First-principles data

Q: What does GGA-PBEsol give for zircon-type LuVO4 (+1% uniaxial strain along [110])?
A: The energy relative to the unstrained cell is 0.303 meV/atom and the uniaxial stress, positive in tension is 0.775 GPa.

Task: estimate the PET-MAD-S 1.6 (machine-learned potential) result for LaBN2 (R-3m) (-0.75% biaxial strain in the (10-10) plane).
Answer: energy relative to the unstrained cell 0.998 meV/atom and mean in-plane stress, positive in tension -1.373 GPa

Task: estimate the GGA-PBEsol result for ScGaAlN3 (I4mm) (-1.6% uniaxial strain along [001]).
Answer: energy relative to the unstrained cell 2.386 meV/atom and uniaxial stress, positive in tension -4.847 GPa

Task: estimate the DFT-LDA result for Na2LiTlI4 (Cmmm) (+1% biaxial strain in the (010) plane, other dimensions held).
Answer: energy relative to the unstrained cell 1.070 meV/atom and mean in-plane stress, positive in tension 0.529 GPa

Q: What does rev-vdW-DF2 give for Janus SnSSe (P3m1) (+3% uniaxial strain along [11-20])?
A: The energy relative to the unstrained cell is 6.119 meV/atom and the uniaxial stress, positive in tension is 2.568 GPa.

Task: estimate the GGA-PBEsol result for GaAl2N2P (Cm) (-1.2% biaxial strain in the (100) plane).
Answer: energy relative to the unstrained cell 3.330 meV/atom and mean in-plane stress, positive in tension -3.268 GPa

Task: estimate the GGA-PBEsol result for Si2N2O (Cmc21) (+0.8% biaxial strain in the (100) plane).
Answer: energy relative to the unstrained cell 1.329 meV/atom and mean in-plane stress, positive in tension 2.229 GPa

Task: estimate the SCAN+rVV10 result for GeSi5 (P3m1) (-0.75% biaxial strain in the (0001) plane).
Answer: energy relative to the unstrained cell 1.760 meV/atom and mean in-plane stress, positive in tension -1.783 GPa

Task: estimate the r2SCAN meta-GGA result for BaSrAg4Ge2Si2 (Amm2) (+3% biaxial strain in the (001) plane) (remark: doubtful).
Answer: energy relative to the unstrained cell 12.56 meV/atom

Q: What does DFT-LDA give for ordered Ge0.125Si0.875 (Cm) (-2.4% biaxial strain in the (001) plane)?
A: The energy relative to the unstrained cell is 14.40 meV/atom and the mean in-plane stress, positive in tension is -4.979 GPa.

Task: estimate the DFT-LDA result for LaAlTe2 (Pm) (-2.4% uniaxial strain along [001]).
Answer: energy relative to the unstrained cell 5.534 meV/atom and uniaxial stress, positive in tension -2.687 GPa

Task: estimate the r2SCAN meta-GGA result for NaBiHf2O6 (Imm2) (+2% uniaxial strain along [001], other dimensions held).
Answer: energy relative to the unstrained cell 3.453 meV/atom and uniaxial stress, positive in tension 4.032 GPa